First-principles data

At the DFT-r2SCAN level, the (111) Sc8C2N3 surface in C2/m shows a work function of 3.12 eV.